Calculated properties

lanthanum cobalt copper germanide (La₂CoCuGe₄) in Amm2 was studied in r²SCAN, where its bulk modulus equals 91 GPa.